Calculated properties

We ran GLLB-SC on alpha-sodium aluminate (+2.4% biaxial strain in the (0001) plane, other dimensions held) and found that its electron effective mass m* is 0.44 mₑ.
When Cu2ScAlO4 (P-3m1) is calculated with PBE+U, the electron effective mass m* is 0.50 mₑ.